First-principles data

r²SCAN+U gives the (011) surface of CoNa2GeO4 (Pc) (half a plane of Na termination above O and, on the other side, half a plane of Na termination above Na and O) a mean surface energy of 0.81 J/m² and a mean tensile surface stress averaged over directions of 0.1 N/m. r2SCAN meta-GGA gives the (110) surface of B2 RhTi (RhTi termination above RhTi) a work function of 4.18 eV. r2SCAN meta-GGA gives the (100) surface of rock-salt ZnO (Fm-3m) (ending in ZnO over ZnO) a tensile surface stress averaged over directions of 4.1 N/m. r²SCAN with HSE06 band edges predicts that an O antisite on the F site (O_F) in topaz-type Al2GeO4F2 (remark: further charges may be stable) has an emission width at 300 K (electron capture at charge 0) of 0.82 eV.